Computed values

HSE gives Sn substituting for Al (SnAl) in NbCo3Ni3Al (Amm2, No. 38) (1 in 4) (remark: doubtful: the cells may be in different spin or electronic states, so their differences needn't come from the stated change) a density of electronic states g(E) within roughly 0.4 eV on either side of the Fermi level of 0.350 states/eV per atom, a spin polarisation near the Fermi level of -20.62 %, a net spin magnetic moment per cell of 20.62 μB and a largest on-site spin moment of 1.928 μB.